{"formula": "HfTi3N4 (hafnium titanium nitride)", "sg": "Pmmm, orthorhombic", "xc": "r2SCAN meta-GGA", "N(E) within ~0.4 eV of E_F [states/eV per atom]": 0.386}
{"formula": "CsCl-type RuSi", "sg": "Pm-3m, cubic", "case": "lithium atom occupying a ruthenium lattice site, 1 in 16", "xc": "r2SCAN+SOC", "N(E) within ~0.4 eV of E_F [states/eV per atom]": 0.183}
{"formula": "KBaBi intermetallic", "sg": "P63/mmc, hexagonal", "xc": "GW (G0W0@r2SCAN)", "theoretical band gap E_g [eV]": 0.46}
{"formula": "AlGa4P3As2", "sg": "Cm, monoclinic", "case": "neutral antisite aluminum on the arsenic sublattice (next to 2 Al and 2 Ga), 30-atom cell, from the pure elements", "xc": "r2SCAN+D3(BJ)-ATM", "E_f [eV]": 3.73}
{"formula": "Hf2Al intermetallic", "sg": "I4/mcm, tetragonal", "xc": "DFT (PBEsol)", "N(E) within ~0.4 eV of E_F [states/eV per atom]": 1.077}
{"formula": "BaLa5Sb6", "sg": "C2/m", "case": "(010) surface, 20.8 Å film", "xc": "BLYP", "remark": "doubtful: the cells may differ in a second way, such as a distortion that only some of them made, so their differences needn't come from the stated change", "vacuum work function [eV]": 2.97}
{"formula": "AlIn3O6", "sg": "Cm", "xc": "r2SCAN meta-GGA", "directionally averaged hole effective mass (harmonic mean) [mₑ]": 1.503, "excess enthalpy over a mechanical mixture of C2/m In2O3 and C2/m Al2O3 [meV per atom]": 94.25}
{"formula": "Hf3VC4 (hafnium vanadium carbide)", "sg": "Pm-3m, cubic", "case": "zirconium atom occupying a hafnium lattice site, 1 in 12", "xc": "DFT-LDA", "N(E) within ~0.4 eV of E_F [states/eV per atom]": 0.373}